Computed values

DFT-r2SCAN run on Mg2CdZnTe2O2 (Pm, no. 6) finished: mass density = 5.344 g/cm3, average distance from each atom to its closest neighbor = 2.203 Å, lattice parameter along the a axis = 6.239 Å, b lattice parameter = 3.952 Å, cell parameter along the c axis = 6.472 Å, conventional unit cell angle β = 90.30 deg